Computed values

Task: estimate the an independent-particle absorption spectrum (r2SCAN, shifted to HSE06's gap) result for the sodium zinc selenide Na2Zn2Se3 [C2/c, no. 15].
Answer: calculated absorption onset offset E_onset − Eg 0.12 eV

Q: What does an independent-particle absorption spectrum (r2SCAN+rVV10, shifted to HSE06's gap) give for TaCu3TeS3 [R3m, no. 160]?
A: The calculated absorption onset offset E_onset − Eg is 0.62 eV, the refractive-index anisotropy at 589 nm is 0.130 and the index of refraction n for 589 nm light is 2.88.